Simulation summary

With DFT (LDA), we obtain for the (100) surface of Co4 Ni1 Pt4 (I4/mmm) (7.9 Å thick) a magnetic moment per atom of 1.04 μB per atom. With r2SCAN+D3(BJ)-ATM, we obtain for the (100) surface of Au1 Ba1 Sc1 (P4/nmm) (14.5 Å thick) a DOS within ~0.2 eV of E$_{F}$ of 1.345 states/eV per atom. Calculations on the (100) surface of Cd2Zn3S5 (C2) (8.8 Å film) with hybrid DFT (HSE06) yield a theoretical smallest valence-to-conduction band gap at the same k-point of 2.297 eV. Calculations on a neutral Ti monovacancy ($\mathrm{V_{Ti}}$) in Ba3 O6 Ti2 (I4/mmm) (supercell size: 44 atoms, reference: pure elements) with hybrid DFT (HSE06) (remark: doubtful: it includes the strain energy of another functional's geometry) yield a formation enthalpy of 1.37 eV. With DFT (PBEsol), we obtain for Ba4 I5 Sb1 (C2/m) a lowest zone-center optical phonon frequency (negative if imaginary) of 13.52 cm-1. With DFT (PBEsol), we obtain for a neutral O vacancy in PbFCl-type CeOCl (P4/nmm) (24-atom cell) a DOS within ~0.4 eV of E$_{F}$ of 2.364 states/eV per atom, a degree of spin polarisation around E$_{F}$ of 84.60 %, a total spin moment per cell of 8.001 μ_B and a maximum local spin moment of 0.947 μ_B. With hybrid DFT (HSE06), we obtain for Bi substituting for Pd in kotulskite (PdTe) (P63/mmc) (4.17% Bi) (remark: doubtful) a DOS within ~0.4 eV of E$_{F}$ of 0.389 states/eV per atom. With MS0, we obtain for the (110) surface of Co2 Ta1 Ti1 (P4/mmm) (6.0 Å thick) an electron work function of 4.31 eV. Calculations on In4AsSb3 (P-1) with DFT (LDA) yield a DOS within ~0.4 eV of E$_{F}$ of 0.554 states/eV per atom. Calculations on the (11-20) surface of SrY2S3 (P-3m1) (7.9 Å film) with MS-B86bl yield an electron work function of 2.04 eV. With PBEsol+DMFT, we obtain for the (100) surface of F6 Fe1 Mg1 Sn1 (C2) (10.5 Å thick) a max. long-lived d moment (PM state) of 3.920 μ_B and a max. d-shell μ$_{inst}$ of 3.930 μ_B. With DFT (PBEsol), we obtain for Ag replacing Ir ($\mathrm{Ag_{Ir}}$) (site 2 of 2) in Ir3 Mg2 Zn3 (Amm2) (sublattice concentration 1/9) a DOS within ~0.4 eV of E$_{F}$ of 0.392 states/eV per atom.